Task: estimate the DFT (PBEsol) result for Sn6Te2Se3 (space group C2) (remark: doubtful: the cell and its end members may not have kept one structure).
Answer: energy of mixing from Sn6Se5 and Sn6Te5 in the C2/m structure 4.015 meV/atom